Simulation summary

r2SCAN+rVV10 gives amorphous Al60Hf40 oxide (remark: a learned potential made the glass) a density of 6.22 g/cm³.
r2SCAN+rVV10 predicts that non-crystalline AlSiBOx (Al:Si:B = 55:26:19) (remark: a learned potential made the glass) has a density of 2.644 g/cm³, a Young's modulus of 95.044 GPa, a mean coordination of the cations of 4.110, a mean bond length of 1.701 Å and a formation energy of -2.989 eV/atom.
r2SCAN+rVV10 predicts that non-crystalline Si–As–Te–Se (23 at.% Si, 18 at.% As, 18 at.% Te and 41 at.% Se) (remark: a learned potential made the glass) has a density of 3.97 g/cm³.
r2SCAN+rVV10 predicts that amorphous Si77Ca23 oxynitride with 18% N (remark: a learned potential made the glass) has a density of 2.64 g/cm³.
r2SCAN+rVV10 gives amorphous Si83Zr12La5 oxide (remark: a learned potential made the glass) a density of 2.77 g/cm³.
r2SCAN+rVV10 gives non-crystalline LiPS (atomic ratio Li:P:S = 37.5:12.5:50) (remark: a learned potential made the glass) a density of 1.94 g/cm³.
r²SCAN predicts that a-Fe–Co–P (55 at.% Fe, 21 at.% Co and 24 at.% P) (remark: a learned potential made the glass) has a density of 7.31 g/cm³.
a learned potential gives non-crystalline Ta-Si-Y-Ti-O-N (cation ratio Ta:Si:Y:Ti = 41:36:13:10, N/(N+O) = 0.31) a density of 5.466 g/cm³, a number density of 72.712 atoms/nm³ and a mean coordination of the cations of 5.020.
r2SCAN+rVV10 gives amorphous Sb35Te65 (remark: a learned potential made the glass) a density of 5.90 g/cm³.
r²SCAN predicts that a-Ni–Cu–P (51 at.% Ni, 30 at.% Cu and 19 at.% P) (remark: a learned potential made the glass) has a density of 8.13 g/cm³.
r2SCAN+rVV10 gives non-crystalline indium gallium aluminum oxide (In0.51Ga0.32Al0.17O1.5) (remark: a learned potential made the glass) a density of 5.81 g/cm³.
a learned potential predicts that non-crystalline SiTaLaOx (Si:Ta:La = 60:25:15) has a density of 4.099 g/cm³, a number density of 65.085 atoms/nm³ and a mean coordination of the cations of 4.777.
a learned potential gives non-crystalline Si-Al-Y-O-N (cation ratio Si:Al:Y = 62:31:7, N/(N+O) = 0.26) a density of 2.869 g/cm³, a number density of 79.137 atoms/nm³ and a mean coordination of the cations of 4.241.
r2SCAN+rVV10 gives non-crystalline Ge–Te–Se (17 at.% Ge, 9 at.% Te and 74 at.% Se) (remark: a learned potential made the glass) a density of 4.37 g/cm³.
r²SCAN gives a-Ti–Zr–W–B (32 at.% Ti, 26 at.% Zr, 24 at.% W and 18 at.% B) (remark: a learned potential made the glass) a density of 8.55 g/cm³.
r2SCAN+rVV10 gives non-crystalline Ge–Te–Se (39 at.% Ge, 33 at.% Te and 28 at.% Se) (remark: a learned potential made the glass) a density of 5.029 g/cm³, a Young's modulus of 23.048 GPa, a mean coordination of 2.777, a mean bond length of 2.545 Å and a formation energy of -0.058 eV/atom.